Task: estimate the LDA result for Sc-doped wurtzite AlN with Sc on 41.7% of cation sites (single-domain (0001) epitaxial film, +1% biaxial strain, alloy modeled by one Al₂₈Sc₂₀N₄₈ SQS) (remark: not checked against measurements; functionals disagree widely).
Answer: piezoelectric constant e33 4.19 C/m²

Task: estimate the GGA-PBEsol result for a single Ru adatom at a B step (with a triangular microfacet), with Si in every third site of its edge, of Ru(0001) (remark: the same calculation in r2SCAN+rVV10 missed its lab check on barriers; functionals disagree on its spin; the added element's arrangement is assumed).
Answer: hopping barrier on the upper terrace 0.872 eV, hopping barrier along the step's foot 0.735 eV, barrier for descending the step by a hop, from its upper edge 0.821 eV, Ehrlich-Schwoebel barrier by a hop (descent saddle less terrace saddle) 0.090 eV, barrier for descending the step by exchange, from its upper edge 0.221 eV and Ehrlich-Schwoebel barrier by exchange (descent saddle less terrace saddle) -0.509 eV

Task: estimate the rev-vdW-DF2//r²SCAN+rVV10 result for the reaction O-H* + Hf(NEt2)4 → O-Hf(NEt2)3* + HNEt2 (first ligand exchange) on hydroxylated α-Al₂O₃(0001) with 15.3 bridging OH/nm² (cell cross-section 1.37 nm² parallel to the surface) (remark: r2SCAN+rVV10 missed its lab check on barriers; a higher saddle may lie on the way; includes a rearrangement after desorption).
Answer: overall barrier (largest rise from any state to a later one, desorption included) 0.74 eV

Task: estimate the HSE06 on r²SCAN geometries result for a Ga atom (neighbours O at 1.84, 1.87 and 1.89 Å; nearest metal Ga at 3.01 Å; 1.67 Å from the defect) with the most spin in its sphere at an O vacancy (charge +1; the missing O was bonded to 3 Ga; nearest metals Ga at 1.7 Å, Ga at 2.1 Å, Ga at 2.4 Å, Ga at 3.2 Å and Ga at 3.4 Å) in Ga₂O₃ in the amorphous phase (remark: a learned potential made the glass; this form is never the stable one in HSE06).
Answer: net s spin on the atom (in its PAW sphere) 0.191 electrons, net p spin on the atom (in its PAW sphere) 0.129 electrons and net d spin on the atom (in its PAW sphere) 0.001 electrons